DFT results

1. hydrogen-terminated germanium (110) with one Ge-H bond per top-layer atom, etch step (*Ge)(*GeH)2Ge(OH) + HF(g) → (*GeH)2GeF(OH) + *GeH (HF breaking the Ge-Ge back bond), cell area 1.36 nm²: rev-vdW-DF2//r2SCAN+rVV10 (remark: not checked against measurements) initial-state adsorption energy E_ad (negative for binding) -0.52 eV, reaction energy from separated reactants to product -0.01 eV
2. α-cristobalite SiO2(101) with 4.9 single silanols per nm², reaction O-WF5* + AlMe3 → O-WMeF4* + AlMe2F (ligand swap with a co-reactant; following O-H* + WF6 → O-WF5* + HF; the grafted W is bonded to one O of the surface), 1.63 nm² cell: rev-vdW-DF2//r2SCAN+rVV10 (remark: not checked against measurements) pre-reaction adsorption energy, negative when bound -0.89 eV, energy change on going from the separated reactants to the separated products -0.35 eV, ΔE_rxn from the separated reactants to the adsorbed products, prior to desorption -0.42 eV, product desorption energy 0.07 eV
3. Si(111) with one Cl bonded to every outermost Si atom, etch step Cl(g) → Cl (on the site's own Si), with the surface's Si-Si and Si-Si (the named bond) parted, and Si-Cl formed (the first reaction of Cl• near the Si-Si back bond of (*Si)2SiCl2; once the site has reacted with 1 Cl2), 1.15 nm² supercell: r2SCAN+rVV10 (remark: not checked against measurements; an adsorbed atom starts beneath the surface; includes the strain of a crowded layer; without the halogen atom's spin-orbit coupling) binding energy of the reactant on the surface before reaction (negative if bound) -0.40 eV
4. β-Si₃N₄(0001) terminated with 6.0 NH₂ and 6.0 NH groups per nm², reaction N-SiH2(NHtBu)* + NH2 → N-SiH(NHtBu)* + NH3 (hydrogen abstraction by a radical; following N-H* + SiH2(NHtBu)2 → N-SiH2(NHtBu)* + tBuNH2; the grafted Si is bonded to one NH of the surface), cell area 1.50 nm²: HSE06-D3(BJ)//r2SCAN+rVV10 with a ωB97M-V cluster correction (remark: not checked against measurements; no other adsorption site was searched) reactant E_ad (negative for exothermic adsorption) -0.25 eV